trigonal RuCoNiGe6 (space group P3m1) (under +1.8% shear between [1-100] and [0001]) was studied in GGA-PBEsol, where its nearest-neighbor distance averaged over all atoms equals 2.432 angstrom, its shortest Ru nearest-neighbour distance equals 2.478 angstrom and its distance from ruthenium to the furthest atom in its first coordination sphere equals 2.590 angstrom.
Co3Pd (space group C2/m) (+1.5% biaxial strain in the (001) plane, other dimensions held) was studied in GGA-PBEsol, where its nearest-neighbor distance averaged over all atoms equals 2.454 angstrom, its shortest Co nearest-neighbour distance equals 2.409 angstrom and its distance from cobalt to the furthest atom in its first coordination sphere equals 2.768 angstrom.
Within GGA-PBE, tetragonal Pt6InBi (space group P4/mmm) (+1.5% uniaxial deformation along [001], cell otherwise fixed) is found to have a nearest-neighbor distance averaged over all atoms of 2.879 angstrom, a shortest Bi nearest-neighbour distance of 2.901 angstrom and a distance from bismuth to the furthest atom in its first coordination sphere of 2.982 angstrom.
Within GGA-PBE, orthorhombic ScSr2TaO6 (space group Pmm2) (+1.5% uniaxial deformation along [100], cell otherwise fixed) is found to have a nearest-neighbor distance averaged over all atoms of 2.142 angstrom and a shortest Ta nearest-neighbour distance of 1.957 angstrom.
Within GGA-PBEsol, orthorhombic TiB (space group Pnma) (under +3.38% shear between [001] and [010]) is found to have a nearest-neighbor distance averaged over all atoms of 2.049 angstrom, a shortest B nearest-neighbour distance of 1.785 angstrom and a distance from boron to the furthest atom in its first coordination sphere of 1.824 angstrom.
monoclinic Cd2InVO6 (space group C2/m) (+2% uniaxial deformation along [001], cell otherwise fixed) was studied in GGA-PBEsol, where its nearest-neighbor distance averaged over all atoms equals 1.980 angstrom, its shortest In nearest-neighbour distance equals 2.164 angstrom and its distance from indium to the furthest atom in its first coordination sphere equals 2.201 angstrom.
monoclinic GeSi2N4 (space group P21/m) (+3% (001) biaxial strain, out-of-plane dimension fixed) was studied in GGA-PBEsol, where its nearest-neighbor distance averaged over all atoms equals 1.775 angstrom, its shortest Ge nearest-neighbour distance equals 1.849 angstrom and its distance from germanium to the furthest atom in its first coordination sphere equals 1.887 angstrom.
ZnCdIn4Se8 (space group C2) (+1% uniaxial strain along [001], other dimensions held) was studied in r²SCAN, where its nearest-neighbor distance averaged over all atoms equals 2.567 angstrom, its shortest Se nearest-neighbour distance equals 2.490 angstrom and its distance from selenium to the furthest atom in its first coordination sphere equals 2.658 angstrom.